Simulation summary

r²SCAN+rVV10 run on TaHS2 [P3m1, #156] finished: density = 6.78 g/cm³, decomposition energy ΔEd (compound minus competing phases) = 478 meV/atom, E_coh = 4.74 eV per atom, DOS at EF = 0.07 per eV per atom
r²SCAN+U run on Ni3MnO6 [R3], (0001) surface finished: specific surface energy = 1.07 J/m^2